| formula | symmetry | functional | result |
|---|---|---|---|
| Zr2CoSi | No. 11 | r2SCAN | nearest-neighbour bond length d(Co–Si) 2.40 Å; nearest-neighbour bond length d(Zr–Co) 2.65 Å |
| Ca6Ni2Cu | No. 71 | r2SCAN | bulk resistivity times mean free path along the axis where the product is largest 30.0 ×10⁻¹⁶ Ω m² |
| CaYPt2P2 | P-3m1 | r2SCAN | calcium electric field gradient (V_zz) -0.64 ×10²¹ V/m²; Ca-site field-gradient asymmetry parameter 0.00; size of the Ca NMR quadrupolar coupling C_Q 0.633 MHz; highest-frequency Ca NQR line 0.136 MHz; yttrium electric field gradient (V_zz) -1.08 ×10²¹ V/m²; Y-site field-gradient asymmetry parameter 0.00 |
| C16H13NO5 | No. 2 | HSE06 | calculated minimum direct energy gap 2.36 eV; calculated band-gap energy (incl. SOC) 2.32 eV |